SnAlZn3Pt3 (space group Amm2, #38) by LDA → D(E) averaged from about 0.2 eV below to about 0.2 eV above EF 0.311 states/eV per atom